GaN(0001), with three Cl for every four top Ga atoms, etch step *GaCl + HCl(g) → *GaCl-Cl + H (on 1 N) (HCl splitting its H-Cl bond), at a site where one N atom starts bonded to Ga at 1.93, Ga at 1.94, Ga at 1.95, Ga at 1.98 Å, 1.05 nm² cell; RPBE//r2SCAN+rVV10 (remark: not checked against measurements; a higher saddle may lie on the way; a lower path may exist; the polar slab has an unscreened field; the saddle covers only a later part of the step; the saddle covers only part of the step); activation barrier in the reverse direction 1.01 eV